DFT results

Te4Sb3AsBr4 in Cm by r2SCAN+D3(BJ) → bulk elastic modulus 19 GPa
TaW2Mo in Immm, #71, pressurized to 16 GPa by hybrid DFT (HSE06) (remark: without LO-TO splitting) → top zone-centre optical mode 282 cm⁻¹